Computed values

With hybrid DFT (HSE06), we obtain for Ga<sub>4</sub>SbAs<sub>3</sub> (Cm) (uniaxially strained by -1.5% along [001]) a computed bandgap of 0.55 eV. In experiments on GaAs0.75Sb0.25 (alloy, F-43m), the band gap is 1.08 eV (film, 300 K, photoemission).